Simulation summary

At the LDA level, WC-type NbN (P-6m2) (+0.5% uniaxial strain along [0001]) shows a D(E) averaged from about 0.2 eV below to about 0.2 eV above EF of 0.119 states/eV per atom, an E(ε) − E(0) of 0.636 meV/atom and a tension-positive uniaxial stress of 3.873 GPa.
At the PBE level, DyPtBi (#216) (under biaxial strain of -1% in the (001) plane) (remark: doubtful: the cells may be in different spin or electronic states, so their differences needn't come from the stated change) shows a D(E) averaged from about 0.2 eV below to about 0.2 eV above EF of 2.094 states/eV per atom, a Fermi velocity averaged over the Fermi surface of 0.765 10⁵ m/s, a spin polarization near EF of -89.02 %, a largest atomic spin magnetic moment of 4.721 Bohr magnetons, an E(ε) − E(0) of -31.54 meV/atom and an average of the two in-plane principal stresses (tension taken as positive) of -1.317 GPa.
According to PBEsol, Ni3Pt (P-6m2) has a D(E) averaged from about 0.2 eV below to about 0.2 eV above EF of 2.050 states/eV per atom, a Fermi velocity averaged over the Fermi surface of 1.952 10⁵ m/s, a spin polarization near EF of -81.56 % and a largest atomic spin magnetic moment of 0.802 Bohr magnetons.
At the PBEsol level, ZrTa₂IrSi₄ (#6) shows a D(E) averaged from about 0.2 eV below to about 0.2 eV above EF of 0.490 states/eV per atom.